{"formula": "CoNiCu₄Al₄", "sg": "Cm, no. 8", "case": "-0.5% strain applied along the [001] axis", "xc": "PBEsol", "density of states within about 0.2 eV of the Fermi level [states/eV per atom]": 0.543, "energy relative to the unstrained cell [meV/atom]": 0.162, "uniaxial stress, positive in tension [GPa]": -0.640}
{"formula": "Ca2ZrSnPN3", "sg": "Pm", "xc": "PBEsol", "density of states within about 0.2 eV of the Fermi level [states/eV per atom]": 0.049}
{"formula": "HfZrCo₂Pt₂Zn₂", "sg": "P4̄m2, no. 115", "xc": "r2SCAN", "density of states within about 0.2 eV of the Fermi level [states/eV per atom]": 0.292, "spin polarisation near the Fermi level [%]": 76.91, "largest spin moment on one atom [μB]": 1.379}
{"formula": "CaLaMn₄As₄", "sg": "P4/mmm, no. 123", "xc": "HSE06", "density of states within about 0.2 eV of the Fermi level [states/eV per atom]": 0.249, "spin polarisation near the Fermi level [%]": -0.05, "elastic constant C11 [GPa]": 113.0, "elastic constant C12 [GPa]": 34.38, "elastic constant C13 [GPa]": 27.54, "elastic constant C33 [GPa]": 85.37}
{"formula": "Hf2NbS3Te3", "sg": "P3m1", "xc": "SOGGA", "density of states within about 0.2 eV of the Fermi level [states/eV per atom]": 0.519}
{"formula": "VTi₅Al₂", "sg": "R3̄m, no. 166", "xc": "HISS", "density of states within about 0.2 eV of the Fermi level [states/eV per atom]": 0.328, "spin polarisation near the Fermi level [%]": -16.31, "largest spin moment on one atom [μB]": 2.539}
{"formula": "Ca₄Mn₃Zn", "sg": "Pmm2, no. 25", "xc": "PBEsol", "density of states within about 0.2 eV of the Fermi level [states/eV per atom]": 0.977, "spin polarisation near the Fermi level [%]": -49.88, "largest spin moment on one atom [μB]": 3.521}
{"formula": "V3CrC4", "sg": "P4/mmm", "xc": "r2SCAN+rVV10", "density of states within about 0.2 eV of the Fermi level [states/eV per atom]": 0.617}
{"formula": "PtCu₅Al₄", "sg": "P3m1, no. 156", "case": "(0001) plane strained biaxially by -3.6%, remaining dimensions unchanged", "xc": "TM", "density of states within about 0.2 eV of the Fermi level [states/eV per atom]": 0.293}
{"formula": "Y₆C₂N", "sg": "C2/m, no. 12", "xc": "vdW-DF3-opt2", "density of states within about 0.2 eV of the Fermi level [states/eV per atom]": 0.874}
{"formula": "Nb4GaC2Sb", "sg": "P-6m2", "case": "at 3 GPa", "xc": "r2SCAN", "density of states within about 0.2 eV of the Fermi level [states/eV per atom]": 0.354}
{"formula": "Ti₆MoFe", "sg": "I4/mmm, no. 139", "case": "+2.25% strain applied along the [001] axis", "xc": "TPSS", "density of states within about 0.2 eV of the Fermi level [states/eV per atom]": 1.366}
{"formula": "TaMoN", "sg": "P4/nmm, no. 129", "case": "+1% strain applied along the [001] axis", "xc": "LDA", "density of states within about 0.2 eV of the Fermi level [states/eV per atom]": 0.265}
{"formula": "InAlSb₂", "sg": "P6₃mc, no. 186", "xc": "TPSS", "density of states within about 0.2 eV of the Fermi level [states/eV per atom]": 0.326}
{"formula": "La₂RhIn₄Ge₂", "sg": "I4/mmm, no. 139", "xc": "r2SCAN", "density of states within about 0.2 eV of the Fermi level [states/eV per atom]": 0.411}
{"formula": "Hf₂S₃Te", "sg": "P3m1, no. 156", "xc": "SCAN", "density of states within about 0.2 eV of the Fermi level [states/eV per atom]": 0.207}
{"formula": "HgTcF6", "sg": "C2/m", "case": "+1.12% shear strain between [001] and [010]", "xc": "r2SCAN+D3(BJ)", "remark": "doubtful: the average over energy may be far from the value at the Fermi level itself, and can even change the other way", "density of states within about 0.2 eV of the Fermi level [states/eV per atom]": 1.426}
{"formula": "perovskite-type YRh₃B", "sg": "Pm3̄m, no. 221", "xc": "PBEsol", "density of states within about 0.2 eV of the Fermi level [states/eV per atom]": 0.685}
{"formula": "BaSrFe₂O₆", "sg": "P4/mmm, no. 123", "xc": "r2SCAN", "density of states within about 0.2 eV of the Fermi level [states/eV per atom]": 0.154, "largest spin moment on one atom [μB]": 3.375}
{"formula": "Nb2MoCu", "sg": "P4/mmm", "xc": "r2SCAN+rVV10", "density of states within about 0.2 eV of the Fermi level [states/eV per atom]": 0.793, "mean Fermi velocity [10⁵ m/s]": 3.529}
{"formula": "MgIrNiGa", "sg": "F4̄3m, no. 216", "xc": "vdW-DF-C09", "density of states within about 0.2 eV of the Fermi level [states/eV per atom]": 0.445, "mean Fermi velocity [10⁵ m/s]": 5.042, "shear modulus (Hill average) [GPa]": 50.01, "Young's modulus (Hill average) [GPa]": 136.8, "elastic constant C11 [GPa]": 189.5, "elastic constant C12 [GPa]": 162.8}
{"formula": "Nb₄CrCuB₄", "sg": "P4/m, no. 83", "xc": "rev-vdW-DF2", "density of states within about 0.2 eV of the Fermi level [states/eV per atom]": 0.252}
{"formula": "ZnRhTe", "sg": "F4̄3m, no. 216", "case": "-2.4% equibiaxial strain in (110)", "xc": "vdW-DF2", "density of states within about 0.2 eV of the Fermi level [states/eV per atom]": 0.595, "mean Fermi velocity [10⁵ m/s]": 5.011, "energy relative to the unstrained cell [meV/atom]": 5.314, "mean in-plane stress, positive in tension [GPa]": -1.645}
{"formula": "CoNi₅", "sg": "P2/m, no. 10", "case": "+1% equibiaxial strain in (100)", "xc": "SOGGA11", "density of states within about 0.2 eV of the Fermi level [states/eV per atom]": 1.672, "spin polarisation near the Fermi level [%]": -77.95, "largest spin moment on one atom [μB]": 1.770, "energy relative to the unstrained cell [meV/atom]": 0.830, "mean in-plane stress, positive in tension [GPa]": 3.005}